DFT results

lithium aluminum hexafluoride (space group R-3c, rhombohedral) | r2SCAN+rVV10 | net spin moment: 0.00 μB/atom
CaCoGeH (space group P4/nmm, tetragonal) | DFT (r2SCAN) | net spin moment: 0.00 μB/atom
NiCuZn (space group I4mm, tetragonal) | DFT (r2SCAN) | theoretical Eg: 0.00 eV
LaBiO2Te (space group P4/nmm, tetragonal) | hybrid DFT (HSE06) | theoretical Eg: 0.98 eV
CaMgSn (space group Pnma, orthorhombic) | DFT (r2SCAN) | localized surface plasmon resonance quality factor −ε1/ε2 at 350 nm: 0.61 | 350 nm reflectivity: 61 % | light transmittance τv of a layer of thickness 10 nm under daylight illumination: 12 % | reflectivity difference ΔR between polarisations at λ = 350 nm: 5 points
Sr2Pd2Cd (space group Immm, orthorhombic) | r2SCAN, for the best-conducting or the mean polarisation | lowest plasmon energy for the most conductive or the average polarisation: 7.01 eV
Cs2YF5 (space group P4/mmm, tetragonal) | DFT (r2SCAN) | ΔEf: -3.67 eV per atom
Mg6Ni16Si7 (space group Fm-3m) | DFT (r2SCAN) | net spin moment: 0.00 μB/atom
Ba3TiO5 (space group I4/mcm, tetragonal) | r2SCAN+rVV10 | ρ: 5.74 g/cm^3 | energy relative to the most stable decomposition products: -15 meV atom⁻¹ | E_coh: 6.11 eV per atom
Li2HfWO6 (space group R3, rhombohedral) | DFT (r2SCAN) | ε∞: 4.72 | lowest optical phonon frequency at Γ: 146 cm-1 | highest Γ-point phonon frequency including LO–TO splitting: 907 cm-1 | mean infrared-active phonon frequency: 186 cm-1
SrLaTc4Si4 (space group Cmmm, orthorhombic) | a learned potential, Reuss's bound at 300 K, on a structure that the potential relaxed and DFT didn't | bulk modulus in the Reuss approximation at 300 K computed with a machine-learned force field: 117.4 GPa
LiGe2N3 (space group Cmc21, orthorhombic) | DFT (r2SCAN) | hole effective mass in the heaviest direction: 6.05 mₑ | energy separation between the highest and second-highest valence bands at the VBM k-point: 0.06 eV | minimum CB to CB+1 separation ΔE_min around the CBM: 1.86 eV | minimum splitting between the top two valence bands near the VBM: 0.00 eV | absolute CBM offset between spin channels: 0.00 eV | absolute VBM offset between spin channels: 0.00 eV
HgPdCl6 (space group R-3, rhombohedral) | r2SCAN+rVV10 | Vzz(Cl): 27.12 10²¹ V/m² | EFG asymmetry parameter η at Cl: 0.50 | pure quadrupole resonance frequency of ³⁵Cl: 27.88 MHz | ³⁵Cl NQCC: 53.58 MHz
Pb2(CO3)(SeO3) (space group R3m) | r2SCAN+rVV10 | ρ: 6.99 g/cm^3 | energy relative to the most stable decomposition products: 58 meV atom⁻¹ | E_coh: 4.66 eV per atom
Ba2ZnH2 (space group I4/mmm, tetragonal) | r2SCAN+rVV10 | site magnetic moment (max.): 0.21 Bohr magnetons | saturation magnetisation μ_0M_s: 0.00 T | magnitude of the spin polarisation P at the Fermi energy: 0.0 % | ferromagnetic stabilization energy relative to the lowest competing magnetic order: -45 meV per magnetic atom
Sr2TiGeO6 (space group Fm-3m), temperature: 600, bands: hse06, doping: 21 | Boltzmann transport with scattering in proportion to the density of states (r2SCAN's bands fitted to HSE06's, with spin-orbit coupling) | Seebeck coefficient α with DOS-proportional scattering at an n-type doping level of 10²¹ cm⁻³ and 600 K: -178 uV/K | Seebeck coefficient α with DOS-proportional scattering at a p-type doping level of 10²¹ cm⁻³ and 600 K: 177 uV/K
Sn2(BO3)Cl (space group P321, trigonal) | DD-RSH-CAM with spin-orbit coupling | theoretical Eg: 4.38 eV
chromium sesquiselenide (space group R-3c, rhombohedral) | r2SCAN+rVV10 | me*: 1.38 mₑ
Cs2IrReO8 (space group I-42m, tetragonal), treated as non-magnetic | DFT (r2SCAN) | ΔEf: -1.41 eV per atom
NaWO3F (space group P21, monoclinic) | hybrid DFT (HSE06) | theoretical Eg^dir: 3.49 eV
KAlHF3 (space group Pmmm, orthorhombic) | hybrid DFT (HSE06) | theoretical Eg: 7.98 eV
TlAgTe (space group Pnma, orthorhombic) | DFT (r2SCAN) | ε∞ (r2SCAN): 14.74
HeCa2Si (space group Fm-3m, cubic) | hybrid DFT (HSE06) | ΔEf: -0.25 eV per atom
potassium metazirconate (space group C2/m, monoclinic) | r2SCAN, averaged at 300 K | average hole effective mass: 2.56 mₑ
Mg2CdAs2 (space group I-42d, tetragonal) | r2SCAN+rVV10 | net spin moment: 0.00 μB/atom
ZnGa2ZrN4 (space group R3m, rhombohedral) | PBEsol, for one domain at 0 K | absolute value of the piezoelectric charge constant d33 along the c axis: 1.4 pC/N
CsHgScI6 (space group I-4, tetragonal) | r2SCAN+rVV10 | me*: 0.49 mₑ
LiIr2Ge (space group Fm-3m, cubic) | phonons alone in PBEsol, at 300 K | electronic mean free path ℓ at T = 300 K: 35.9 nm
ordered Mg0.5Zn0.5Ag (space group P4/mmm, tetragonal) | DFT (r2SCAN) | lowest principal resistivity ρ_min at 300 K (phonon scattering only): 4.83 μΩ·cm | resistivity anisotropy ρ_max/ρ_min: 1.17 | phonon contribution to the resistivity at 77 K (Ziman formula, r2SCAN meta-GGA): 1.04 μΩ·cm | r2SCAN phonon-limited TCR at 300 K: 0.347 % per K | r2SCAN Drude scattering time τ at 300 K: 12.8 fs | r2SCAN plasma frequency: 8.66 eV
RbCuTe (space group Pnma, orthorhombic) | r2SCAN+rVV10 | net spin moment: 0.00 μB/atom
La3Yb (space group Pm-3m, cubic) | isotropic Eliashberg theory in PBEsol | Tc (isotropic Migdal–Eliashberg): 4.2 K
CsAgICl (space group Cmc21, orthorhombic) | DFT (r2SCAN) | volume: 36.1 Å^3/atom